Crystal, Symmetry, Case, Method, Remark, Result, lab value
Sr3Ca3CoCu2Al3, Cm, at 0.5 GPa, HSE03+SOC, -, mean density of states in a window of roughly ±0.4 eV centred on EF 0.760 states/eV per atom, -
Al2Co6ZrY3, R3m, -, vdW-DF3-opt1, -, mean density of states in a window of roughly ±0.4 eV centred on EF 1.012 states/eV per atom; energy relative to the composition-weighted average of Zr2Co3Al and Y2Co3Al in their R-3m forms 13.59 meV/atom, -
Mo3Nb, Immm, -, r2SCAN+SOC, -, mean density of states in a window of roughly ±0.4 eV centred on EF 0.515 states/eV per atom, -
manganese gallium nitride, P-4m2, on the lattice of Mn3AgN, HSE06, -, mean density of states in a window of roughly ±0.4 eV centred on EF 0.321 states/eV per atom; maximum spin magnetic moment on a single atom 3.945 μ_B, "unstrained Mn3GaN (cubic, Pm-3m): ordered moment = 2.34 μB (for Mn, 4.2 K)"
TiWSe3Te, P3m1, -3% biaxial strain in the (0001) plane, HSE06+D3(BJ), -, mean density of states in a window of roughly ±0.4 eV centred on EF 0.275 states/eV per atom; strain-induced change in total energy 18.81 meV/atom; ⟨σ∥⟩ (tension positive) -4.852 GPa, -
cubic Ti2MgO4, -, +2% uniaxial strain along [001], LDA, -, mean density of states in a window of roughly ±0.4 eV centred on EF 0.586 states/eV per atom, -
ordered SrMnSn0.25Ge0.75, I4mm, -, HSE06, not the ground state, mean density of states in a window of roughly ±0.4 eV centred on EF 0.255 states/eV per atom; electron spin polarization in an energy window around EF -33.79 %; maximum spin magnetic moment on a single atom 4.554 μ_B, -
AuAsS, Pnma, -, PBEsol, -, mean density of states in a window of roughly ±0.4 eV centred on EF 0.203 states/eV per atom; shear modulus (VRH average) 10.88 GPa; modulus of elasticity (Hill average) 31.03 GPa; Poisson's ratio (Voigt–Reuss–Hill average) 0.425; isotropic aggregate VP 3.339 km/s; polycrystalline shear wave velocity 1.202 km/s, -
ordered Ta0.5Nb0.5S1.75Se0.25, P3m1, -, optB86b-vdW, -, mean density of states in a window of roughly ±0.4 eV centred on EF 0.512 states/eV per atom, -
Pd3Te2, R32, -, PBEsol, -, mean density of states in a window of roughly ±0.4 eV centred on EF 0.348 states/eV per atom, -
Zn4Au2Pt3Rh3, I4/mmm, -2.4% uniaxial strain along [001], r2SCAN, -, mean density of states in a window of roughly ±0.4 eV centred on EF 0.632 states/eV per atom; strain-induced change in total energy 1.493 meV/atom; σ_uniaxial (tensile > 0) -1.430 GPa, -
AgTi2Zr3, P4/mmm, -, HSE06, -, mean density of states in a window of roughly ±0.4 eV centred on EF 0.832 states/eV per atom, -
In4Au4Sc2YLa, C2/m, -, LDA, -, mean density of states in a window of roughly ±0.4 eV centred on EF 0.674 states/eV per atom, -
Co3RuAl2, P4mm, -, r2SCAN, -, mean density of states in a window of roughly ±0.4 eV centred on EF 0.633 states/eV per atom; electron spin polarization in an energy window around EF -41.14 %; maximum zone-centre phonon frequency ω_max of the modelled cell 363.3 cm⁻¹; maximum spin magnetic moment on a single atom 1.740 μ_B, -
Ba2F5, Ibam, -, HSE06, -, mean density of states in a window of roughly ±0.4 eV centred on EF 0.292 states/eV per atom, -
AlTa3C2 MAX phase, -, +1.5% uniaxial strain along [0001], r2SCAN+SOC, -, mean density of states in a window of roughly ±0.4 eV centred on EF 0.163 states/eV per atom; strain-induced change in total energy 3.085 meV/atom; σ_uniaxial (tensile > 0) 5.079 GPa, -
NbGeSe, P4/nmm, -, r2SCAN+D3(BJ), "doubtful: the cells may differ in a second way, such as a distortion that only some of them made, so their differences needn't come from the stated change", mean density of states in a window of roughly ±0.4 eV centred on EF 0.446 states/eV per atom; maximum zone-centre phonon frequency ω_max of the modelled cell 302.8 cm⁻¹, -
ordered Sc2HfAl0.5In0.5C, I4/mmm, -, SCAN+rVV10, -, mean density of states in a window of roughly ±0.4 eV centred on EF 0.379 states/eV per atom; energy relative to the composition-weighted average of Sc2HfInC and Sc2HfAlC in their P4/mmm forms 0.675 meV/atom, -
BaLaAu4, Cmmm, -, HSE06, -, mean density of states in a window of roughly ±0.4 eV centred on EF 0.517 states/eV per atom, -
SrCo3Al2, P6/mmm, -, vdW-DF-cx, -, mean density of states in a window of roughly ±0.4 eV centred on EF 1.181 states/eV per atom; electron spin polarization in an energy window around EF -49.93 %; maximum spin magnetic moment on a single atom 0.674 μ_B, -
Ta2NbHfGe2, Cmcm, -, r2SCAN+SOC, -, mean density of states in a window of roughly ±0.4 eV centred on EF 0.402 states/eV per atom, -
ordered Ta3ZnAl0.5In1.5, I4mm, -, WC, -, mean density of states in a window of roughly ±0.4 eV centred on EF 0.436 states/eV per atom, -
AgTi, P-3m1, 4 + 4 superlattice, LDA, -, mean density of states in a window of roughly ±0.4 eV centred on EF 0.854 states/eV per atom, -
In2CdY, C2/m, -, LDA, -, mean density of states in a window of roughly ±0.4 eV centred on EF 0.397 states/eV per atom, -